Calculated properties

Ru(0001) with adsorbed CFC(O)O by rev-vdW-DF2 → total net Bader charge summed over the adsorbate atoms -0.99 e, work function change upon adsorption at one adsorbate per 1.02 nm² 1.03 eV, top harmonic vibrational frequency of the adsorbed species 1678 cm^-1
gaseous SiF2BrI, name: bromodifluoroiodosilane by CCSD(T)//ωB97X-D3(BJ) → vertical ionisation energy (VIE) 10.44 eV, adiabatic IP 10.20 eV
third transition state in the aqueous cleavage of the Si-O bond of SiF3-OSi(CH3)3 (a cluster model of a silylated oxide or low-k film) by water (helped by H3PO4), 3 further explicit waters, etchant at 1 mol/L, associative path; at this point: H transfer by B3LYP-D4/C-PCM → interatomic distance r(Si-O) for the bond to the departing group 1.793 Å, imaginary frequency (absolute value) 555 cm^-1
gaseous AsOF2, name: difluorooxoarsenic by ωB97X-D3(BJ) → zero-point vibrational energy 0.181 eV
the gas-phase dissociation SiCp⁺ → Si⁺ + Cp by ωB97M-V//ωB97X-D3(BJ) (remark: not checked against measurements) → D(0 K) 6.20 eV
surface reaction AlH* ⟶ Al* + H* on the Al/Sc-terminated Al3Sc(111) slab by harmonic transition-state theory on rev-vdW-DF2 (remark: this method missed its lab check on barriers) → decadic logarithm of the forward rate coefficient in s⁻¹ at 200 °C 9.8, decadic logarithm of the forward rate coefficient in s⁻¹ at 300 °C 10.3, decadic logarithm of the forward rate coefficient in s⁻¹ at 400 °C 10.7, log10 of the reverse rate coefficient in s⁻¹ per surface site at 300 °C, for unit coverages of the reacting species 8.3
bare NiO(100), 1.38 nm² cell by HSE06//r²SCAN+rVV10 → energy of the highest occupied electronic state in the slab's upper half, with the vacuum level at zero -5.60 eV, lowest unoccupied eigenvalue of the upper half of the slab, aligned to the vacuum level -2.01 eV
H-terminated 4H-SiC(000-1) with bilayer steps, reaction Al(CH3)3(g) + H* → Al(CH3)2* + CH4(g) (exchange with a surface group; the two bonds swap partners) at a surface Si atom at a step's edge, 2.62 nm² surface cell by ωB97M-V//r²SCAN+rVV10 (remark: not checked against measurements) → energy of adsorption before reaction, with negative values for bound states -0.77 eV, E(separated products) − E(separated reactants) -0.13 eV, reaction energy ΔE, separated reactants → adsorbed products (before desorption) -0.32 eV, E_des of the gaseous product 0.19 eV
Mo(321) with adsorbed BH2N(CH3)2 by detailed balance with unit sticking on optB88-vdW//rev-vdW-DF2 (remark: the same calculation in rev-vdW-DF2 missed its lab check on binding energies) → log10 of the rate constant for desorption in s⁻¹ at 200 °C -5.8, log10 of the rate constant for desorption in s⁻¹ at 300 °C -1.7, log10 of the rate constant for desorption in s⁻¹ at 400 °C 1.2
Y3Ge4 [No. 63], crystal structure from r²SCAN, cell edges a, b, c in order of increasing length by r²SCAN + Boltzmann transport with a constant mean free path (remark: this method missed its lab check) → Hall carrier concentration n_H at 295 K (from the magnitude of the mean R_H) 0.915 ×10²² cm⁻³, Hall mobility at 295 K divided by the mean free path in nm 2.34 cm2/V·s
non-crystalline In–Ga–Zn oxide with [In]:[Ga]:[Zn] = 1:1:4, O atom (bonded to 2 Ga and 2 Zn; 3.98 Å from the defect) at interstitial H (charge -1; as a hydroxyl; nearest metals Zn at 2.5 Å, In at 2.5 Å, Zn at 2.6 Å, Zn at 2.6 Å and In at 2.7 Å) by LAK on r²SCAN geometries (remark: such values missed their lab check; a learned potential made the glass; it may ionize in a larger cell; metals trap two of the electrons, and in HSE06 such forms are almost never as stable as charge +1; includes a lasting rearrangement of the glass) → electric quadrupole coupling constant C_Q of the O-17 nucleus -2.63 MHz
molecular O2 interstitial defect in amorphous InZnO (In/Zn = 1/5), at a site beside a void where it rests at charge 0 as a triplet O2 molecule, with O bonded to Zn at 2.35 Å, Zn at 2.46 Å, and O bonded to Zn at 2.43 Å by HISS (remark: a learned potential made the glass; not checked against measurements, and a related check on crystals missed; one site in one model) → (0/2-) charge transition level below the CBM 1.20 eV, (0/-) charge transition level below the CBM 1.23 eV, (-/2-) charge transition level below the CBM 1.16 eV